DFT results

compound & symmetry & theory & computed bandgap [eV] \\
\hline
V2CrW & Imm2 & TM & 0.00 \\